Calculated properties

amorphous Si57Y43 oxynitride with 29% N; r2SCAN (remark: a learned potential made the glass); formation energy -2.726 eV/atom
a-As₂₇Ga₈Se₆₅; r2SCAN+D3 (remark: a learned potential made the glass); formation energy -0.119 eV/atom
a-SiTaOxNy (Si:Ta = 85:15, O:N = 71:29); r2SCAN (remark: a learned potential made the glass); formation energy -2.263 eV/atom
a-SiAlOxNy (Si:Al = 57:43, O:N = 67:33); r2SCAN (remark: a learned potential made the glass); formation energy -2.296 eV/atom
a-SiLaOxNy (Si:La = 81:19, O:N = 84:16); r2SCAN (remark: a learned potential made the glass); formation energy -2.725 eV/atom
a-Ge₃₈Se₃₈.₄Te₂₃.₆; r2SCAN+D3 (remark: a learned potential made the glass); formation energy -0.095 eV/atom
a-Al₀.₅₂Ta₀.₃₅Si₀.₀₈Ti₀.₀₅O₁.₉₁₅; r2SCAN (remark: a learned potential made the glass); formation energy -3.037 eV/atom
amorphous Si94Mg6 oxide; r2SCAN (remark: a learned potential made the glass); formation energy -2.905 eV/atom
a-Si₀.₅₈Al₀.₂₃Sc₀.₁₉O₁.₇₉; r2SCAN (remark: a learned potential made the glass); formation energy -3.083 eV/atom
a-Si₀.₆₁Mg₀.₃₉O₁.₆₁; r2SCAN (remark: a learned potential made the glass); formation energy -2.913 eV/atom
a-As₁₆Sb₁₀Se₂₅.₂Te₄₈.₈; r2SCAN+D3 (remark: a learned potential made the glass); formation energy 0.030 eV/atom
amorphous As16Si7Se77; r2SCAN+D3 (remark: a learned potential made the glass); formation energy -0.070 eV/atom
amorphous Si95Ti5 oxynitride with 23% N; r2SCAN (remark: a learned potential made the glass); formation energy -2.400 eV/atom
amorphous Si81Y19 oxynitride with 34% N; r2SCAN (remark: a learned potential made the glass); formation energy -2.356 eV/atom
a-Ga₁₀Ge₃₂Se₃₇.₇Te₂₀.₃; r2SCAN+D3 (remark: a learned potential made the glass); formation energy -0.184 eV/atom
amorphous Ge29Si10S40.3Se20.7; r2SCAN+D3 (remark: a learned potential made the glass); formation energy -0.332 eV/atom
a-As₂₃Ge₁₄Se₁₂Te₅₁; r2SCAN+D3 (remark: a learned potential made the glass); formation energy 0.051 eV/atom
a-Si₀.₄Al₀.₃Sc₀.₁₇La₀.₁₃O₁.₇; r2SCAN (remark: a learned potential made the glass); formation energy -3.221 eV/atom
a-Sb₁₈Se₃₃.₆Te₄₈.₄; r2SCAN+D3 (remark: a learned potential made the glass); formation energy -0.006 eV/atom
a-SiAlTiOxNy (Si:Al:Ti = 71:22:7, O:N = 86:14); r2SCAN (remark: a learned potential made the glass); formation energy -2.639 eV/atom
a-SiLaOxNy (Si:La = 52:48, O:N = 94:6); r2SCAN (remark: a learned potential made the glass); formation energy -3.210 eV/atom
amorphous Si47Al30La23 oxide; r2SCAN (remark: a learned potential made the glass); formation energy -3.185 eV/atom
a-SiMgScOxNy (Si:Mg:Sc = 64:26:10, O:N = 86:14); r2SCAN (remark: a learned potential made the glass); formation energy -2.684 eV/atom
a-SiAlOxNy (Si:Al = 62:38, O:N = 93:7); r2SCAN (remark: a learned potential made the glass); formation energy -2.810 eV/atom